First-principles data

1. trigonal Cu$_{3}$O (P$\bar{3}$1m, no. 162), pressure: 3 GPa: DFT (r2SCAN) min. optical phonon freq. at Γ (imag. as negative) 111.2 cm⁻¹